Simulation summary

[PBEsol] Sc3Bi2 in R-3m: cell volume per atom = 26 A^3/atom
[HSE06] Ba2AuIn3 in Cm, under biaxial strain of +3% in the (001) plane: calculated E_g = 0.0 eV
[r2SCAN] Hf2TiTe3H6 in Cm: cell volume per atom = 13 A^3/atom
[HSE06+D3] HRhS2 in Pmn21, under biaxial strain of -2% in the (010) plane (remark: without LO-TO splitting): top zone-centre optical mode = 2672 cm-1